DFT results

| formula | symmetry | case | theory | remark | result |
|---|---|---|---|---|---|
| monoclinic ZrO2 | P21/c | N on O's site next to N on O's site, charge -1, spin 1/2, on the O site with 4 Zr at a mean 2.21 Å and the O site with 4 Zr at a mean 2.21 Å, about Ci symmetry, nucleus: O with 4 Zr at 2.15 to 2.26 Å, 2.73 Å from the atom with the most spin, mean of 2 alike | DD-PBE0 on HSE06 geometries | this charge is never the stable one | ¹⁷O Fermi contact term -0.87 MHz; electron–nuclear dipolar coupling constant T for ¹⁷O (A∥ = A_iso + 2T) -1.18 MHz; C_Q(¹⁷O) -0.73 MHz; net spin within the atom's Voronoi cell 0.005 electrons |
| baddeleyite-type HfO2 | - | complex of a silicon atom occupying a hafnium lattice site and a tin atom occupying a hafnium lattice site, charge +1, spin 1/2, about C1 symmetry, nucleus: O with 1 O at 2.14 Å and 3 Hf at 2.14 to 2.18 Å, with the most spin | r²SCAN on HSE06 geometries | in a test radical the isotropic part was over 25% off the all-electron value | ¹⁷O Fermi contact term -105 MHz; electron–nuclear dipolar coupling constant T for ¹⁷O (A∥ = A_iso + 2T) -92.0 MHz |